Computed values

Formula & Case & Theory & Remark & Result \\
\hline
perovskite-type CaTiO$_3$ with 2 Y and 1 vacancy, both on the Ca sublattice, per 8 formula units & lowest arrangement found, stress-free, space group Pm, pseudocubic axes a ≤ b ≤ c, single domain at 0 K and fixed strain & r2SCAN+rVV10 with PBEsol's Born charges and ε∞ & this method missed its lab check; the perovskite cell's tilts and polarity may come from its cation order; the cell is polar, so this may be a frozen ferroelectric's response; r2SCAN+rVV10 overestimates undoped CaTiO3's permittivity & large-signal permittivity along b over ±1 MV/cm 115; ΔP$_b$ from 0 to 1 MV/cm (E ∥ b) 10.12 μC/cm²; volumetric capacitive energy density at 1 MV cm⁻¹ along b 4.42 J/cm³ \\
periodic (110) heterostructure of alternating B1-phase MgO and BeO layers & 5 and 1 cation planes in turn, stress-free, space group Pm, pseudocubic axes a ≤ b, single domain at 0 K and fixed strain & r2SCAN+rVV10 with PBEsol's Born charges and ε∞ & not checked against measurements; r2SCAN+rVV10 misses the rise in permittivity seen in real (Be,Mg)O films & finite-field dielectric constant along the stacking direction between ±1 MV/cm 8.69; field-induced out-of-plane polarization at 1 MV/cm 0.68 μC/cm²; stored energy density at an out-of-plane field of 1 MV/cm 0.34 J/cm³ \\
superlattice of alternating rutile TiO$_2$ and HfO$_2$ layers in the (100) orientation & 1 and 3 cation planes in turn, stress-free, space group P2, the ideal rutile cell's axes, single domain at 0 K and fixed strain & r2SCAN+rVV10 with PBEsol's Born charges and ε∞ & this method missed its lab check; undoped rutile TiO2 comes out much too soft & finite-field dielectric constant along the stacking direction between ±1 MV/cm 27.9; field-induced out-of-plane polarization at 1 MV/cm 2.38 μC/cm²; stored energy density at an out-of-plane field of 1 MV/cm 1.19 J/cm³ \\
rutile TiO2 with 2 Zn for Ti and 4 Ta for Ti in 12 formula units & lowest arrangement found, stress-free, space group Cmm2, the ideal rutile cell's axes a ≤ b, single domain at 0 K and fixed strain & LDA & the same calculation in r2SCAN+rVV10 missed its lab check; undoped rutile TiO2 comes out much too soft & large-signal permittivity along b over ±1 MV/cm 71.7; ΔP$_b$ from 0 to 1 MV/cm (E ∥ b) 6.26 μC/cm²; volumetric capacitive energy density at 1 MV cm⁻¹ along b 3.11 J/cm³ \\
perovskite SrZrO3 with 4 Ba for Sr in 8 formula units & one quasi-random cell, stress-free, space group Pmm2, pseudocubic axes a ≤ b ≤ c, single domain at 0 K and fixed strain & GGA-PBEsol & not checked against measurements & effective k value along a over ±1 MV/cm 65.5; a-axis polarisation induced by a field of 1 MV/cm 5.71 μC/cm²; energy stored per unit volume at 1 MV/cm in the a direction 2.73 J/cm³ \\
anatase TiO2 with 1 Al for Ti and 1 Cl for O in 8 formula units & lowest arrangement found, stress-free, space group P1, the ideal anatase cell's axes a ≤ b, single domain at 0 K and fixed strain & r2SCAN+rVV10 with PBEsol's Born charges and ε∞ & this method missed its lab check; the cell is polar, so this may be a frozen ferroelectric's response & large-signal permittivity along b over ±1 MV/cm 56.4; polarisation response to a 1 MV/cm field along b, in the less polarisable sense 4.48 μC/cm²; charged energy density for a b-axis field of 1 MV/cm with the dielectrically stiffer polarity 2.17 J/cm³; induced polarization along b at 1 MV/cm for the field polarity with the larger response 5.33 μC/cm²; stored energy density U under an electric field of 1 MV/cm in the more polarizable sense along b 2.74 J/cm³ \\
rutile TiO2 with 2 In for Ti and 2 interstitial Li in 8 formula units & lowest arrangement found, stress-free, space group C2, the ideal rutile cell's axes a ≤ b, single domain at 0 K and fixed strain & LDA & the same calculation in r2SCAN+rVV10 missed its lab check; the cell is polar, so this may be a frozen ferroelectric's response; undoped rutile TiO2 comes out much too soft & dielectric constant along c between fields of ±1 MV/cm 71.9; induced polarization P$_{ind}$ at E = 1 MV/cm (along c, stiffer polarity) 6.14 μC/cm²; stored energy density at 1 MV/cm along c (stiffer field polarity) 3.04 J/cm³; field-induced polarization at 1 MV/cm along c (softer field polarity) 6.41 μC/cm²; c-axis energy storage density (ESD) at 1 MV/cm for the softer polarity 3.22 J/cm³ \\
8-formula-unit anatase TiO$_2$ cell containing 1 Al_Ti and 1 F_O & lowest arrangement found, stress-free, space group Cm, the ideal anatase cell's axes a ≤ b, single domain at 0 K and fixed strain & r2SCAN+rVV10 with PBEsol's Born charges and ε∞ & this method missed its lab check & effective k value along a over ±1 MV/cm 47.5; ΔP$_a$ at E = 1 MV/cm (stiffer polarity) 4.11 μC/cm²; energy-storage density W at E = 1 MV/cm (E ∥ a, stiffer sense) 2.03 J/cm³; field-induced polarization along a at 1 MV/cm (softer sense) 4.12 μC/cm²; dielectric energy density under 1 MV/cm applied in the more polarizable sense along a 2.05 J/cm³ \\
Sr$_3$Ti$_2$O$_7$ in the Ruddlesden-Popper structure with 4 substitutional Pb on the Sr sublattice per 2-formula-unit cell & lowest arrangement found, stress-free, space group P-1, the ideal Ruddlesden-Popper cell's axes a ≤ b, single domain at 0 K and fixed strain & LDA & the same calculation in r2SCAN+rVV10 missed its lab check; functionals give different space groups & dielectric constant along c between fields of ±1 MV/cm 99.7; induced polarization along c at 1 MV/cm 8.74 μC/cm²; stored energy density at 1 MV/cm along the c axis 4.23 J/cm³ \\
(111) superlattice composed of the perovskites SrTiO$_3$ and SrHfO$_3$ & 3 and 1 cation planes in turn, stress-free, space group P-1, pseudocubic axes a ≤ b ≤ c, single domain at 0 K and fixed strain & GGA-PBEsol & the same calculation in r2SCAN+rVV10 missed its lab check; omits the quantum motion that keeps real SrTiO3 non-polar & finite-field dielectric constant along the stacking direction between ±1 MV/cm 129; field-induced out-of-plane polarization at 1 MV/cm 11.37 μC/cm²; stored energy density at an out-of-plane field of 1 MV/cm 5.48 J/cm³ \\
perovskite phase of LaAlO$_3$ & stress-free, space group Imma, pseudocubic axes a ≤ b ≤ c, single domain at 0 K and fixed strain & r2SCAN+rVV10 with PBEsol's Born charges and ε∞ & not checked against measurements; its symmetry isn't settled & dielectric constant along c between fields of ±1 MV/cm 26.4; induced polarization along c at 1 MV/cm 2.25 μC/cm²; stored energy density at 1 MV/cm along the c axis 1.12 J/cm³ \\
a (111) superlattice of rock-salt MgO and BeO & 3 and 1 cation planes in turn, stress-free, space group C2/m, pseudocubic axes a ≤ b ≤ c, single domain at 0 K and fixed strain & r2SCAN+rVV10 with PBEsol's Born charges and ε∞ & not checked against measurements; the rock-salt cell is probably only metastable; r2SCAN+rVV10 misses the rise in permittivity seen in real (Be,Mg)O films & finite-field dielectric constant along the stacking direction between ±1 MV/cm 10.9; field-induced out-of-plane polarization at 1 MV/cm 0.87 μC/cm²; stored energy density at an out-of-plane field of 1 MV/cm 0.44 J/cm³ \\
TiO$_2$ with a rutile-type crystal structure & (111) film strained 25% of the way to the lattice of SnO2, space group C2, the ideal rutile cell's axes a ≤ b, single domain at 0 K and fixed strain & r2SCAN+rVV10 with PBEsol's Born charges and ε∞ & this method missed its lab check; its symmetry isn't settled; undoped rutile TiO2 comes out much too soft & ΔD/(ε$_0$ ΔE) normal to the film between E = ±1 MV/cm 288; through-thickness polarization induced by a 1 MV/cm field 25.42 μC/cm²; electrostatic energy density stored at 1 MV/cm along the film normal 11.32 J/cm³ \\
Ruddlesden–Popper (RP) compound Sr$_4$Ti$_3$O$_{10}$ & (001) film at 0% biaxial strain, space group Cmce, the ideal Ruddlesden-Popper cell's axes a ≤ b, single domain at 0 K and fixed strain & LDA & the same calculation in r2SCAN+rVV10 missed its lab check & ΔD/(ε$_0$ ΔE) normal to the film between E = ±1 MV/cm 35.5; through-thickness polarization induced by a 1 MV/cm field 3.05 μC/cm²; electrostatic energy density stored at 1 MV/cm along the film normal 1.53 J/cm³ \\
superlattice of alternating rutile TiO$_2$ and SnO$_2$ layers in the (100) orientation & 2 and 1 cation planes in turn, stress-free, space group Pnn2, the ideal rutile cell's axes, single domain at 0 K and fixed strain & r2SCAN+rVV10 with PBEsol's Born charges and ε∞ & this method missed its lab check; the rutile cell can't hold a distortion that may lower it; functionals disagree on how polar it is; the cell is polar, so this may be a frozen ferroelectric's response; undoped rutile TiO2 comes out much too soft & finite-field dielectric constant along the stacking direction between ±1 MV/cm 30.5; field-induced out-of-plane polarization at 1 MV/cm 2.61 μC/cm²; stored energy density at an out-of-plane field of 1 MV/cm 1.30 J/cm³ \\
perovskite CaHfO3 & (001) film at 0% biaxial strain, space group Pnma, pseudocubic axes a ≤ b, single domain at 0 K and fixed strain & GGA-PBEsol & not checked against measurements; functionals give different space groups & ΔD/(ε$_0$ ΔE) normal to the film between E = ±1 MV/cm 25.6; through-thickness polarization induced by a 1 MV/cm field 2.18 μC/cm²; electrostatic energy density stored at 1 MV/cm along the film normal 1.09 J/cm³ \\
rock-salt-structured MgO with Mg-site Be substitution (2 in 16 f.u.) & one quasi-random cell, (111) film at -2% biaxial strain, space group P1, pseudocubic axes a ≤ b ≤ c, single domain at 0 K and fixed strain & GGA-PBEsol & not checked against measurements; r2SCAN+rVV10 misses the rise in permittivity seen in real (Be,Mg)O films & ΔD/(ε$_0$ ΔE) normal to the film between E = ±1 MV/cm 9.86; through-thickness polarization induced by a 1 MV/cm field 0.78 μC/cm²; electrostatic energy density stored at 1 MV/cm along the film normal 0.39 J/cm³ \\
Ca-substituted perovskite SrTiO$_3$ (4 Ca on Sr sites per 8 formula units) & one quasi-random cell, (001) film at +2% biaxial strain, space group Pm, pseudocubic axes a ≤ b, single domain at 0 K and fixed strain & r2SCAN+rVV10 with PBEsol's Born charges and ε∞ & this method missed its lab check; the perovskite cell's tilts and polarity may come from its cation order; for one orientation of the dopants; the cell is polar, so this may be a frozen ferroelectric's response; omits the quantum motion that keeps real SrTiO3 non-polar & ΔD/(ε$_0$ ΔE) normal to the film between E = ±1 MV/cm 64.4; through-thickness polarization induced by a 1 MV/cm field 5.62 μC/cm²; electrostatic energy density stored at 1 MV/cm along the film normal 2.81 J/cm³ \\
rutile TiO2 with 4 Ce for Ti in 8 formula units & one quasi-random cell, stress-free, space group P1, the ideal rutile cell's axes a ≤ b, single domain at 0 K and fixed strain & r2SCAN+rVV10 with PBEsol's Born charges and ε∞ & this method missed its lab check; the rutile cell is partly reconstructed; the cell is polar, so this may be a frozen ferroelectric's response; undoped rutile TiO2 comes out much too soft & dielectric constant along c between fields of ±1 MV/cm 40.0; induced polarization P$_{ind}$ at E = 1 MV/cm (along c, stiffer polarity) 3.42 μC/cm²; stored energy density at 1 MV/cm along c (stiffer field polarity) 1.70 J/cm³; field-induced polarization at 1 MV/cm along c (softer field polarity) 3.48 μC/cm²; c-axis energy storage density (ESD) at 1 MV/cm for the softer polarity 1.75 J/cm³ \\
anatase-type TiO$_2$ containing 1 oxygen vacancy and 1 Ti-site Mg for every 16 formula units & lowest arrangement found, stress-free, space group Pm, the ideal anatase cell's axes a ≤ b, single domain at 0 K and fixed strain & r2SCAN+rVV10 with PBEsol's Born charges and ε∞ & this method missed its lab check; the cell is polar, so this may be a frozen ferroelectric's response & large-signal permittivity along b over ±1 MV/cm 53.3; polarisation response to a 1 MV/cm field along b, in the less polarisable sense 4.60 μC/cm²; charged energy density for a b-axis field of 1 MV/cm with the dielectrically stiffer polarity 2.26 J/cm³; induced polarization along b at 1 MV/cm for the field polarity with the larger response 4.66 μC/cm²; stored energy density U under an electric field of 1 MV/cm in the more polarizable sense along b 2.31 J/cm³ \\
8-formula-unit anatase TiO$_2$ cell containing 1 Lu_Ti and 1 F_O & lowest arrangement found, stress-free, space group Cmm2, the ideal anatase cell's axes a ≤ b, single domain at 0 K and fixed strain & LDA & the same calculation in r2SCAN+rVV10 missed its lab check & large-signal permittivity along b over ±1 MV/cm 77.8; ΔP$_b$ from 0 to 1 MV/cm (E ∥ b) 6.80 μC/cm²; volumetric capacitive energy density at 1 MV cm⁻¹ along b 3.24 J/cm³ \\
rutile TiO2 with 2 La for Ti and 1 O vacancy in 12 formula units & lowest arrangement found, stress-free, space group P1, the ideal rutile cell's axes a ≤ b, single domain at 0 K and fixed strain & r2SCAN+rVV10 with PBEsol's Born charges and ε∞ & this method missed its lab check; the rutile cell is probably only metastable; the rutile cell is partly reconstructed; the rutile cell can't hold a distortion that may lower it; the cell is polar, so this may be a frozen ferroelectric's response; undoped rutile TiO2 comes out much too soft & large-signal permittivity along b over ±1 MV/cm 63.2; polarisation response to a 1 MV/cm field along b, in the less polarisable sense 5.34 μC/cm²; charged energy density for a b-axis field of 1 MV/cm with the dielectrically stiffer polarity 2.62 J/cm³; induced polarization along b at 1 MV/cm for the field polarity with the larger response 5.67 μC/cm²; stored energy density U under an electric field of 1 MV/cm in the more polarizable sense along b 2.82 J/cm³ \\
N-doped rutile TiO$_2$ (2 N on O sites and 1 O vacancy per 8 formula units) & lowest arrangement found, stress-free, space group Imm2, the ideal rutile cell's axes a ≤ b, single domain at 0 K and fixed strain & LDA & the same calculation in r2SCAN+rVV10 missed its lab check; undoped rutile TiO2 comes out much too soft & dielectric constant along c between fields of ±1 MV/cm 82.7; induced polarization along c at 1 MV/cm 7.23 μC/cm²; stored energy density at 1 MV/cm along the c axis 3.57 J/cm³ \\
anatase-type TiO$_2$ containing 1 oxygen vacancy and 2 Ti-site Sc for every 16 formula units & lowest arrangement found, stress-free, space group Pm, the ideal anatase cell's axes a ≤ b, single domain at 0 K and fixed strain & LDA & the same calculation in r2SCAN+rVV10 missed its lab check & large-signal permittivity along b over ±1 MV/cm 46.5; polarisation response to a 1 MV/cm field along b, in the less polarisable sense 4.01 μC/cm²; charged energy density for a b-axis field of 1 MV/cm with the dielectrically stiffer polarity 1.99 J/cm³; induced polarization along b at 1 MV/cm for the field polarity with the larger response 4.05 μC/cm²; stored energy density U under an electric field of 1 MV/cm in the more polarizable sense along b 2.00 J/cm³ \\
rutile TiO2 with 2 Al for Ti and 1 O vacancy in 8 formula units & lowest arrangement found, (001) film clamped to the lattice of RuO2, space group Cm, the ideal rutile cell's axes a ≤ b, single domain at 0 K and fixed strain & GGA-PBEsol & the same calculation in r2SCAN+rVV10 missed its lab check; undoped rutile TiO2 comes out much too soft & ΔD/(ε$_0$ ΔE) normal to the film between E = ±1 MV/cm 71.0; change in out-of-plane polarization from 0 to 1 MV/cm, for the stiffer sign of the field 5.83 μC/cm²; dielectric energy storage density under 1 MV/cm perpendicular to the film for the stiffer field sign 2.80 J/cm³ \\
perovskite cell of 8 SrTiO$_3$ units with co-substitution of 2 Sr by La and 2 Ti by Ga & one quasi-random cell, stress-free, space group Amm2, pseudocubic axes a ≤ b ≤ c, single domain at 0 K and fixed strain & LDA & the same calculation in r2SCAN+rVV10 missed its lab check; functionals disagree on whether it's polar; the cell is polar, so this may be a frozen ferroelectric's response; omits the quantum motion that keeps real SrTiO3 non-polar & effective k value along a over ±1 MV/cm 124; a-axis polarisation induced by a field of 1 MV/cm 10.85 μC/cm²; energy stored per unit volume at 1 MV/cm in the a direction 4.43 J/cm³ \\
perovskite SrZrO3 with 6 Ca for Sr in 8 formula units & one quasi-random cell, stress-free, space group P21/m, pseudocubic axes a ≤ b ≤ c, single domain at 0 K and fixed strain & GGA-PBEsol & not checked against measurements & effective k value along a over ±1 MV/cm 51.6; a-axis polarisation induced by a field of 1 MV/cm 4.48 μC/cm²; energy stored per unit volume at 1 MV/cm in the a direction 2.24 J/cm³ \\
Ruddlesden-Popper Sr3Ti2O7 & (001) film at +2% biaxial strain, space group Cmc21, the ideal Ruddlesden-Popper cell's axes a ≤ b, single domain at 0 K and fixed strain & GGA-PBEsol & the same calculation in r2SCAN+rVV10 missed its lab check; functionals give different space groups; the cell is polar, so this may be a frozen ferroelectric's response & ΔD/(ε$_0$ ΔE) normal to the film between E = ±1 MV/cm 24.3; through-thickness polarization induced by a 1 MV/cm field 2.07 μC/cm²; electrostatic energy density stored at 1 MV/cm along the film normal 1.03 J/cm³ \\
perovskite phase of BaZrO$_3$ & (110) film at +2% biaxial strain, space group Ibam, pseudocubic axes a ≤ b, single domain at 0 K and fixed strain & LDA & not checked against measurements & ΔD/(ε$_0$ ΔE) normal to the film between E = ±1 MV/cm 45.8; through-thickness polarization induced by a 1 MV/cm field 3.97 μC/cm²; electrostatic energy density stored at 1 MV/cm along the film normal 1.99 J/cm³ \\
Ga/Ta co-substituted rutile TiO$_2$ (4 Ga and 4 Ta per 8 f.u., each replacing one Ti) & lowest arrangement found, stress-free, space group P-421m, the ideal rutile cell's axes a ≤ b, single domain at 0 K and fixed strain & GGA-PBEsol & the same calculation in r2SCAN+rVV10 missed its lab check; undoped rutile TiO2 comes out much too soft & large-signal permittivity along b over ±1 MV/cm 36.2; ΔP$_b$ from 0 to 1 MV/cm (E ∥ b) 3.12 μC/cm²; volumetric capacitive energy density at 1 MV cm⁻¹ along b 1.55 J/cm³ \\
perovskite SrTiO3 with 3 Ba for Sr in 4 formula units & lowest arrangement found, (110) film clamped to the lattice of SrRuO3, space group Pmm2, pseudocubic axes a ≤ b, single domain at 0 K and fixed strain & GGA-PBEsol & the same calculation in r2SCAN+rVV10 missed its lab check; for one orientation of the dopants; the cell is polar, so this may be a frozen ferroelectric's response; omits the quantum motion that keeps real SrTiO3 non-polar & ΔD/(ε$_0$ ΔE) normal to the film between E = ±1 MV/cm 53.3; change in out-of-plane polarization from 0 to 1 MV/cm, for the stiffer sign of the field 3.94 μC/cm²; dielectric energy storage density under 1 MV/cm perpendicular to the film for the stiffer field sign 1.87 J/cm³ \\
perovskite phase of LaScO$_3$ & (110) film at 0% biaxial strain, space group P-1, pseudocubic axes a ≤ b, single domain at 0 K and fixed strain & LDA & not checked against measurements & ΔD/(ε$_0$ ΔE) normal to the film between E = ±1 MV/cm 30.3; through-thickness polarization induced by a 1 MV/cm field 2.59 μC/cm²; electrostatic energy density stored at 1 MV/cm along the film normal 1.30 J/cm³ \\